Computed values

At the r²SCAN ΔSCF on r²SCAN+rVV10 geometries level, a Si atom (bonded to 2 F, and to O of the surface) of intact adsorbed SiF2 on SiO2(0001) (α-quartz, 9.7 geminal silanols/nm²) (coverage 0.70 per nm²) (remark: its lab check passed, but had no case like this) shows a Si 2p3/2 core-level binding energy (CLBE, from the surface's pre-adsorption vacuum level, aligned to one measured peak) of 108.02 eV, a ΔBE(Si 2p3/2) vs. the substrate peak of -0.67 eV, a Si 2p3/2 XPS shift due to initial-state effects, measured from the substrate's own peak of -1.19 eV and a final-state component of the Si 2p3/2 CLS (referenced to the substrate line) of 0.52 eV.